With r2SCAN, we obtain for an O atom (bonded to 1 In and 2 Ga; 2.57 Å from the defect) at interstitial H (charge -1; as H on metal; nearest metals Zn at 1.7 Å, Ga at 1.9 Å, In at 3.0 Å, In at 3.3 Å and Zn at 3.4 Å) in InGaZnO4 in the amorphous phase (remark: not checked against measurements; a learned potential made the glass; usually not the lowest form at this charge; without the cell's charged background, about 0.2 eV higher per unit of positive charge; with the core hole its sign may differ) an initial-state O 1s binding-energy shift (relative to its element's mean in the defect-free film) of -0.07 eV and an initial-state O 1s binding-energy shift (relative to the same atom without the defect) of -0.36 eV.
With RPBE//r2SCAN+rVV10, we obtain for the reaction O-Hf(NEtMe)3* + H → O-Hf(NEtMe)2(NMeCHMe)* + H2 (hydrogen abstraction by a radical; following O-H* + Hf(NEtMe)4 → O-Hf(NEtMe)3* + HNEtMe; the grafted Hf is bonded to one O and one OH of the surface) on α-cristobalite SiO2(101) terminated by 4.9 non-geminal single silanol groups per nm² (surface cell area 1.63 nm²) (remark: not checked against measurements) an adsorption energy before reaction (negative if bound) of 0.00 eV, a reaction energy (from the separated reactants to the separated products) of -0.75 eV, a reaction energy (from the separated reactants to the separated products, at the best site found) of -0.86 eV, a reaction energy (from the separated reactants to the adsorbed products, before desorption) of -0.73 eV and a desorption energy of the gaseous product of -0.02 eV.